Simulation summary

Crystal; Symmetry; Case; Method; Result
Ag2ClBr; I-42d; (110) surface, 8.5 Å film; TASK; EA 4.01 eV
MgHgSe2 (magnesium mercury selenide); P1; Li substitutional on Hg (LiHg) (site 1 of 2), site fraction 1/8; PET-OMat-S+D3(BJ) (machine-learned potential); energy of substitution -1.22 eV
Sc10Sb3Te3; P-62m; Lu substitutional on Sc (LuSc) (next to 3 Sb, 2 Sc and 3 Te), site fraction 1/20; r2SCAN; energy of substitution 0.29 eV
HgZnSe2 (mercury zinc selenide); Cm; (010) slab, thickness t = 8.3 Å; HSE06; surface energy γ 0.22 J/m2